crystal, space group, system, method, remark, Zr 3d BE shift vs. pristine crystal [eV]
monoclinic ZrO2, P21/c, "Sr on Zr's site, charge -2, atom: Zr with 7 O at 1.95 to 2.29 Å, 4.0 Å from the defect", PBEsol ΔSCF on r²SCAN geometries, "such values missed their lab check, which had only other elements", -0.51
ordered Hf₀.₅Zr₀.₅O₂, "Pc, no. 7", "Hᵢ–Hᵢ pair, polar orthorhombic phase, Hf and Zr in alternate (001) planes, charge -2, atom: Zr with 2 H at 1.91 to 1.96 Å and 7 O at 2.09 to 2.75 Å, 1.9 Å from the defect", HSE06 ΔSCF on r²SCAN geometries, "such values missed their lab check, which had only other elements", -0.79